{"compound": "GdMg2Au", "space_group": "Cmcm, #63", "system": "(001)-oriented surface", "method": "r²SCAN", "work function [eV]": 3.3}
{"compound": "Y3CuO6", "space_group": "P-1, #2", "method": "r²SCAN", "computed band gap [eV]": 1.1}
{"compound": "La3Si2", "space_group": "P4/mbm, #127", "method": "r²SCAN", "shear modulus [GPa]": 31, "Young's modulus [GPa]": 80}
{"compound": "ZnAlSbTe", "space_group": "Pmm2, #25", "system": "(010)-oriented surface", "method": "r2SCAN+rVV10", "surface energy [J/m2]": 0.6}
{"compound": "CaSn2P2", "space_group": "P63/mmc, #194", "method": "G0W0 with spin-orbit coupling", "computed band gap [eV]": 1.0}
{"compound": "Pd3Te8", "space_group": "R-3", "system": "(02-21) surface", "method": "r2SCAN+rVV10", "surface energy [J/m2]": 0.5}
{"compound": "Al16Ti7TaO40", "space_group": "Fmm2, #42", "method": "r²SCAN", "volume [Å³/atom]": 10}
{"compound": "InAsSe", "space_group": "Pnma, #62", "method": "HSE06+D3", "formation energy [eV/atom]": -0.4}
{"compound": "Ag16CuBe7Ge8S32", "space_group": "I-4", "method": "r²SCAN", "density [g/cm³]": 4.51, "energy above competing phases [meV/atom]": 6, "cohesive energy [eV/atom]": 3.66}
{"compound": "KHg2-type SrAl2", "method": "r²SCAN", "density [g/cm³]": 3.12, "energy above competing phases [meV/atom]": -9, "cohesive energy [eV/atom]": 3.29, "states at Fermi level [per eV per atom]": 0.17, "expt.": "density 3.12 g/cm³ (orthorhombic)"}
{"compound": "GaAl3As4", "space_group": "P-43m, #215", "method": "derived from a search for surface states (r2SCAN)", "share of the crystal's semilocal gap that the face keeps [%]": 88}
{"compound": "NaZr3Te6", "space_group": "P-3m1, #164", "method": "rev-vdW-DF2", "volume [Å³/atom]": 29}
{"compound": "Li2MgPb", "space_group": "Fm-3m, #225", "method": "r2SCAN+rVV10", "shear modulus [GPa]": 22, "Young's modulus [GPa]": 55}
{"compound": "Na3GaS3", "space_group": "P21/c, #14", "method": "HSE", "net magnetic moment [μB/atom]": 0.0}
{"compound": "Sr2FeWO6", "space_group": "P21/c, #14", "method": "HSE", "computed least direct gap [eV]": 2.12, "density [g/cm³]": 6.73, "energy above competing phases [meV/atom]": -27}
{"compound": "CaGaGeH", "space_group": "P3m1, #156", "method": "HSE", "computed band gap [eV]": 0.9}